Computed values

r2SCAN+rVV10 predicts that Cmcm Nb2B3(010) on Pm-3m TaIr3(110) has a work of separation W_sep of 4.98 J/m², a minimum interfacial distance of 2.38 angstrom and a contact potential difference (CPD) of -0.575 eV.
DFT-r2SCAN gives Pb in Pt at 900 K a strongest segregation energy of -1.03 eV and a change in crystal volume due to one solute atom of 6.91 Å3.
r2SCAN+rVV10 with HSE06 band edges gives a CaFI/WSeTe van der Waals heterostructure a conduction band lineup (CaFI measured from WSeTe) of 1.35 eV.
DFT-r2SCAN predicts that Mg2Ge2AsP3 in C2 has a shear modulus of 34 GPa and an E of 87 GPa.